Calculated properties

According to rev-vdW-DF2, a 3-atom Mo cluster on β-Si₃N₄(101̄0) with 4.5 NH₂ and 4.5 NH per nm² (before reaction with the surface) (remark: the same calculation in r2SCAN+rVV10 missed its lab check; may include a change of the surface itself; rests on an intact structure that is metastable against reacting with the surface; the program warned about an electronic state; the flat form isn't level) has an energy of the heaped or upright form less the flat-lying form of -0.55 eV.
According to rev-vdW-DF2, a supported Ni_6 cluster on bare α-Al₂O₃(0001) (before reaction with the surface) (remark: the same calculation in r2SCAN+rVV10 missed its lab check; the flat form isn't level) has an energy of the heaped or upright form less the flat-lying form of 0.48 eV.
According to DFT-PBEsol, Ta_2 on TiN(111):O, with O in all sites of the next N layer (before reaction with the surface) (remark: the same calculation in r2SCAN+rVV10 missed its lab check; rests on an intact structure that is metastable against reacting with the surface; its magnetic state differs between methods; an idealized termination) has an energy of the heaped or upright form less the flat-lying form of 1.29 eV.
According to RPBE, a 4-atom In cluster on W(110) (unreacted with the surface) (remark: the same calculation in r2SCAN+rVV10 missed its lab check) has an energy of the heaped or upright form less the flat-lying form of 0.77 eV.
According to DFT-PBEsol, Au_3 supported on CH₃-passivated Si(111), every top-layer Si atom capped by a single CH₃ (before reaction with the surface) (remark: the same calculation in r2SCAN+rVV10 missed its lab check; may include a change of the surface itself) has an energy of the heaped or upright form less the flat-lying form of -0.02 eV.
According to r²SCAN+rVV10, Sn_6 on single-layer WSe₂ (before reaction with the surface) (remark: this method missed its lab check; the flat form isn't level) has an energy of the heaped or upright form less the flat-lying form of -1.10 eV.
According to r²SCAN+rVV10, the clean GaN(101̄0) surface with an adsorbed Ta_3 cluster (before reaction with the surface) (remark: this method missed its lab check; rests on an intact structure that is metastable against reacting with the surface; the flat form isn't level) has an energy of the heaped or upright form less the flat-lying form of 2.07 eV.
At the r²SCAN+rVV10 level, a cluster of 5 ruthenium atoms on adsorbate-free CoSi₂(111) whose surface is a Si-Co-Si trilayer (before reaction with the surface) (remark: this method missed its lab check; the flat form isn't level) shows an energy of the heaped or upright form less the flat-lying form of 4.05 eV.
At the DFT-PBEsol level, Ag_6 on single-layer MoS₂ (before reaction with the surface) (remark: the same calculation in r2SCAN+rVV10 missed its lab check; the flat form isn't level) shows an energy of the heaped or upright form less the flat-lying form of -0.33 eV.
According to r²SCAN+rVV10, the clean TiC(100) surface with an adsorbed Ru_4 cluster (before reaction with the surface) (remark: this method missed its lab check; a much lower form may have been missed; its magnetic state differs between methods) has an energy of the heaped or upright form less the flat-lying form of 2.91 eV.
At the DFT-PBEsol level, Ru cluster with 5 atoms on Cu(100) (before reaction with the surface) (remark: the same calculation in r2SCAN+rVV10 missed its lab check; the program warned about an electronic state; its magnetic state differs between methods) shows an energy of the heaped or upright form less the flat-lying form of -0.03 eV.
According to r²SCAN+rVV10, Ag_3/α-cristobalite SiO₂(101) with 4.9 single Si–OH groups per nm² (before reaction with the surface) (remark: this method missed its lab check; may include a change of the surface itself) has an energy of the heaped or upright form less the flat-lying form of -0.02 eV.
According to r²SCAN+rVV10, Pd_5 on graphene (before reaction with the surface) (remark: this method missed its lab check) has an energy of the heaped or upright form less the flat-lying form of -1.31 eV.
At the RPBE level, Sn cluster with 5 atoms on Ti(0001) (before reaction with the surface) (remark: the same calculation in r2SCAN+rVV10 missed its lab check; the slab's magnetism may be an artefact) shows an energy of the heaped or upright form less the flat-lying form of 0.54 eV.
At the RPBE level, Au_5/WC(0001)-W (clean surface, W-terminated) (before reaction with the surface) (remark: the same calculation in r2SCAN+rVV10 missed its lab check; a larger cell may hold a lower, longer shape) shows an energy of the heaped or upright form less the flat-lying form of 0.30 eV.
According to DFT-PBEsol, the clean TaC(100) surface with an adsorbed Pt_6 cluster (before reaction with the surface) (remark: the same calculation in r2SCAN+rVV10 missed its lab check) has an energy of the heaped or upright form less the flat-lying form of -0.10 eV.